Calculated properties

Q: What does r2SCAN meta-GGA give for Al2SiO(110) surface (No. 122) (outermost layer Al, subsurface Al)?
A: The electron work function is 4.1 eV.

Q: What does r2SCAN meta-GGA give for Zr8O3N(11-1) surface (No. 12) (outermost layer 2 Zr, subsurface ON)?
A: The electron work function is 3.6 eV.

Q: What does r²SCAN+rVV10 give for the (10-10) surface of SrAgBi (P63/mmc) (ending in Ag (out of AgBi) over Bi (out of AgBi) and 2 Sr)?
A: The electron work function is 3.6 eV.

Task: estimate the r2SCAN meta-GGA result for a (101)-oriented surface of niobium monoarsenide (NbAs) (No. 109) (outermost layer half a layer of As, subsurface As and Nb).
Answer: electron work function 5.1 eV